{"formula": "β-SiC", "case": "vanadium-for-Si substitution, [defect] = 1×10²⁰ cm⁻³, q = +1, ignoring scattering from mobile carriers", "xc": "r²SCAN + T-matrix and Boltzmann transport", "remark": "this method missed its lab check on dopants that give free carriers; the defect's scattering is probably a little low; may not be converged in the phonon mesh", "phonon thermal conductivity at room temperature with defect-induced force-constant changes but no mass difference [W/(m K)]": 373}